At the r²SCAN+rVV10 level, the reaction Zn-O-H* + Sn(NMe2)4 → Zn-O-Sn(NMe2)3* + HNMe2 (next cycle's ligand exchange; following O-H* + ZnMe2 → O-ZnMe* + CH4 and then O-ZnMe* + H2O → O-Zn(OH)* + CH4; the grafted Zn is bonded to one O and one OH of the surface) on α-cristobalite SiO2(101) with 4.9 single silanols per nm² (1.63 nm² cell) shows a zero-point correction to the activation barrier (from the adsorbed state) of -0.09 eV, a zero-point correction to the transition-state energy (relative to the separated reactants) of -0.07 eV, a zero-point correction to the adsorption energy before reaction of 0.02 eV and a zero-point correction to the reaction energy (from the separated reactants to the separated products) of 0.01 eV.